- amorphous oxide with a metal composition of In:Ga:Zn = 1:3:2, Ga atom (with a share of the trapped electrons; neighbours O at 1.82, 1.86 and 1.90 Å; nearest metal In at 2.60 Å; 3.54 Å from the defect) at an O vacancy holding one H (charge -1; as H on metal; the missing O was bonded to 1 In, 1 Ga and 1 Zn; nearest metals Zn at 1.8 Å, In at 2.3 Å, Ga at 2.8 Å, Zn at 3.2 Å and Ga at 3.5 Å): r2SCAN (remark: not checked against measurements; a learned potential made the glass; metals trap two of the electrons, and in HSE06 such forms are almost never as stable as charge +1; includes a lasting rearrangement of the glass; without the cell's charged background, about 0.2 eV higher per unit of positive charge; with the core hole its sign may differ) initial-state gallium 1s core-electron binding energy minus its mean value in the film without defects 0.00 eV, ΔEB(Ga 1s, initial state) with respect to the same site in the defect-free cell 0.29 eV
- amorphous InGaZnO4 of low density (4.75 g/cm³), Ga atom (bonded to 4 O; 2.83 Å from the defect) at interstitial H (charge -1; as a hydroxyl; nearest metals In at 2.7 Å, In at 2.8 Å, In at 2.8 Å, Ga at 2.8 Å and Ga at 2.9 Å): r2SCAN (remark: not checked against measurements; a learned potential made the glass; it may ionize in a larger cell; metals trap two of the electrons, and in HSE06 such forms are almost never as stable as charge +1; includes a lasting rearrangement of the glass; without the cell's charged background, about 0.2 eV higher per unit of positive charge; with the core hole its sign may differ) initial-state gallium 1s core-electron binding energy minus its mean value in the film without defects -0.24 eV, ΔEB(Ga 1s, initial state) with respect to the same site in the defect-free cell -0.11 eV
- amorphous oxide with a metal composition of In:Ga:Zn = 5:1:3, Ga atom (bonded to 5 O; 2.55 Å from the defect) at an O vacancy (charge +2; the missing O was bonded to 1 Ga and 2 Zn; nearest metals Zn at 2.4 Å, Ga at 2.5 Å, Zn at 2.7 Å, Zn at 3.0 Å and Zn at 3.4 Å): r2SCAN (remark: not checked against measurements; a learned potential made the glass; includes a lasting rearrangement of the glass; without the cell's charged background, about 0.2 eV higher per unit of positive charge; with the core hole its sign may differ) initial-state gallium 1s core-electron binding energy minus its mean value in the film without defects 0.42 eV, ΔEB(Ga 1s, initial state) with respect to the same site in the defect-free cell 0.19 eV
- amorphous oxide with a metal composition of In:Ga:Zn = 2:2:1, Ga atom (bonded to 4 O; 3.11 Å from the defect) at interstitial H (charge -1; as H on metal; nearest metals Zn at 1.8 Å, In at 1.8 Å, Ga at 2.5 Å, Ga at 3.1 Å and In at 3.2 Å): r2SCAN (remark: not checked against measurements; a learned potential made the glass; usually not the lowest form at this charge; without the cell's charged background, about 0.2 eV higher per unit of positive charge; with the core hole its sign may differ) initial-state gallium 1s core-electron binding energy minus its mean value in the film without defects 0.02 eV, ΔEB(Ga 1s, initial state) with respect to the same site in the defect-free cell -0.05 eV
- amorphous oxide with a metal composition of In:Ga:Zn = 2:3:1, Ga atom (bonded to 4 O; 3.42 Å from the defect) at an O vacancy holding one H (charge -1; as H on metal; the missing O was bonded to 2 In, 1 Ga and 1 Zn; nearest metals In at 1.5 Å, In at 1.8 Å, In at 2.6 Å, In at 2.8 Å and Ga at 3.4 Å): r2SCAN (remark: not checked against measurements; a learned potential made the glass; metals trap two of the electrons, and in HSE06 such forms are almost never as stable as charge +1; without the cell's charged background, about 0.2 eV higher per unit of positive charge; with the core hole its sign may differ) initial-state gallium 1s core-electron binding energy minus its mean value in the film without defects 0.45 eV, ΔEB(Ga 1s, initial state) with respect to the same site in the defect-free cell 0.12 eV
- Ga2O3 in the amorphous phase, Ga atom (bonded to 4 O; 3.51 Å from the defect) at interstitial H (charge -1; as a hydroxyl; nearest metals Ga at 2.4 Å, Ga at 2.4 Å, Ga at 2.8 Å, Ga at 3.2 Å and Ga at 3.4 Å): r2SCAN (remark: not checked against measurements; a learned potential made the glass; metals trap two of the electrons, and in HSE06 such forms are almost never as stable as charge +1; includes a lasting rearrangement of the glass; without the cell's charged background, about 0.2 eV higher per unit of positive charge; with the core hole its sign may differ) initial-state gallium 1s core-electron binding energy minus its mean value in the film without defects 0.01 eV, ΔEB(Ga 1s, initial state) with respect to the same site in the defect-free cell -0.47 eV
- amorphous Ga-Zn oxide (Ga:Zn = 1:1), Ga atom (bonded to 4 O; 3.83 Å from the defect) at an O vacancy (charge 0; the missing O was bonded to 1 Ga and 2 Zn; nearest metals Ga at 1.4 Å, Zn at 1.6 Å, Zn at 2.2 Å, Ga at 3.1 Å and Ga at 3.5 Å): r2SCAN (remark: not checked against measurements; a learned potential made the glass; with the core hole its sign may differ) initial-state gallium 1s core-electron binding energy minus its mean value in the film without defects 0.00 eV, ΔEB(Ga 1s, initial state) with respect to the same site in the defect-free cell -0.12 eV
- amorphous oxide with a metal composition of In:Ga:Zn = 1:4:1, Ga atom (bonded to 4 O; 3.95 Å from the defect) at an O vacancy (charge 0; the missing O was bonded to 1 In and 2 Ga; nearest metals Ga at 1.6 Å, Ga at 1.7 Å, In at 2.0 Å, Ga at 3.0 Å and Ga at 3.3 Å): r2SCAN (remark: not checked against measurements; a learned potential made the glass; with the core hole its sign may differ) initial-state gallium 1s core-electron binding energy minus its mean value in the film without defects 0.24 eV, ΔEB(Ga 1s, initial state) with respect to the same site in the defect-free cell -0.01 eV